With r2SCAN+rVV10, we obtain for PtI2Br2 (Cmmm) a ΔEf of -0.3 eV/atom.
Calculations on orthorhombic Pt2Ru3O7 (Cmc21) with DFT (r2SCAN) yield a ΔEf of -0.9 eV/atom.
Calculations on hexagonal Hf3SbAs2 (P63/mmc) with DFT (r2SCAN) yield a ΔEf of -0.9 eV/atom.
With r2SCAN+rVV10, we obtain for rhombohedral KPdSb2 (R3m) a ΔEf of -0.4 eV/atom.
Calculations on Hf2WO7 (P1) with r2SCAN+rVV10 yield a ΔEf of -3.2 eV/atom.
Calculations on hexagonal Hf3Si5 (P-62m) with DFT (r2SCAN) yield a ΔEf of -0.4 eV/atom.
Calculations on Lu2NiO4 (P21/c) with r2SCAN+U yield a ΔEf of -3.1 eV/atom.
With r2SCAN+U, we obtain for Ba2FeCrO5 (Ima2) a ΔEf of -2.5 eV/atom.
With DFT (r2SCAN), we obtain for Ba4Bi2Te (I-42d) a ΔEf of -1.5 eV/atom.
With DFT (r2SCAN), we obtain for orthorhombic Sr2Al2O5 (Pbca) a ΔEf of -3.2 eV/atom.
With r2SCANh, we obtain for CuTaWO6 (P-421m) a ΔEf of -2.3 eV/atom.
With r2SCAN+rVV10, we obtain for monoclinic GeTeSe4 (P21/c) a ΔEf of -0.1 eV/atom.